Within rev-vdW-DF2//r2SCAN+rVV10, the reaction N-H* + benzaldehyde → N-(benzaldehyde·H)* on a-Si3N4 surface bearing 4.3 NH2 groups and 4.3 NH groups per nm² (simulation cell cross-section 1.16 nm²) (remark: r2SCAN+rVV10 missed its lab check on barriers; its edge-sharing tetrahedra may be unusually reactive; one patch of a glass that a learned potential made; the slab has a lower form) is found to have an activation energy from the adsorbed state of 0.97 eV and a saddle-point energy relative to the isolated reactants of 0.24 eV.

Within RPBE, Ag_2 on TiN(111) with the next N plane completely substituted by F (adsorption only, no surface reaction) (remark: the same calculation in r2SCAN+rVV10 missed its lab check; an idealized termination) is found to have an energy of the heaped or upright form less the flat-lying form of 0.00 eV.

Within PBE0-D3(BJ)//ωB97X-D3(BJ), the gas-phase dissociative ionization e⁻ + InHCl → InCl + H⁺ + 2 e⁻ (remark: not checked against measurements) is found to have a thermochemical reaction threshold ΔE(0 K) of 14.42 eV.

Within harmonic transition-state theory on RPBE//rev-vdW-DF2, the surface reaction Al(CH2CHCH2)Cl_ads → AlCl_ads + CH2CHCH2_ads at the Al/Rh-terminated (110) surface of RhAl is found to have a log10(k_f/s⁻¹) at 200 °C of 8.3, a log10(k_f/s⁻¹) at 300 °C of 8.9, a log10(k_f/s⁻¹) at 400 °C of 9.4 and a log10 of the reverse rate constant in s⁻¹ at 300 °C, per site at unit coverages of 6.5.